Simulation summary

Q: What does DD-PBE0 on HSE06 geometries give for Cl on O's site next to Ga on Zr's site in monoclinic ZrO2 (P21/c) (charge -1, spin 1/2, on the O site with 3 Zr at a mean 2.09 Å, about C1 symmetry, nucleus: Zr with 7 O at 2.03 to 2.32 Å, 3.97 Å from the atom with the most spin) (remark: hardly checked against measurements for such a metal; this charge is never the stable one; much of the isotropic part may be the PAW potential's error; the isotropic part is numerically unsure by about 3 MHz; the orbital term is left out, and may be large; the isotropic part lacks core polarization)?
A: The a_iso(⁹¹Zr) is 5.85 MHz.